DFT results

Q: What does r2SCAN+U give for CoMnFe4O8 [C2/m]?
A: The ρ is 5.13 g/cm^3 and the energy relative to competing phases is 15 meV per atom.
Experiment gives Mn0.5Co0.5Fe2O4 (alloy, spinel, Fd-3m) a density of 5.18 g/cm³ (powder, X-ray density, ball milled from metal oxides, minor impurity phase, X-ray diffraction).

Task: estimate the DFT (r2SCAN) result for Nb2Co4GaGe [P4/mmm].
Answer: ρ 8.97 g/cm^3, energy relative to competing phases 67 meV per atom, cohesion energy 5.11 eV atom⁻¹ and DOS at E_F 0.20 per eV per atom

Q: What does r2SCAN+U give for FeCrO3(PO4) [P2_1]?
A: The ρ is 2.97 g/cm^3 and the energy relative to competing phases is 18 meV per atom.

Q: What does r2SCAN+rVV10 give for Na5Mg2Mn5O14 [Cmcm]?
A: The ρ is 3.91 g/cm^3, the energy relative to competing phases is 22 meV per atom and the cohesion energy is 4.80 eV atom⁻¹.